DFT results

magnesium impurity at the CSL Σ9 (114)[1-10] symmetric tilt boundary in fcc iridium, Ir substitutional site, 0.9 Å off the boundary plane, 1 solute/1.25 nm² by r2SCAN (remark: this method missed its lab check) => segregation energy from a substitutional site in bulk Ir (negative if bound) -0.50 eV